Calculated properties

tetragonal LaVO$_{4}$, chromium dopant on a vanadium site (Cr$_\text{V}$) / r²SCAN with HSE06 band edges (remark: Its formation energy is below zero at every Fermi level, so either the crystal takes up this defect in bulk, or a competing phase that would limit it isn't listed) / (+/0) level relative to the valence band maximum: 2.87 eV / (+/0) level's depth below the conduction band minimum: 1.72 eV / (0/−) level relative to the valence band maximum: 3.41 eV / (0/−) level's depth below the conduction band minimum: 1.17 eV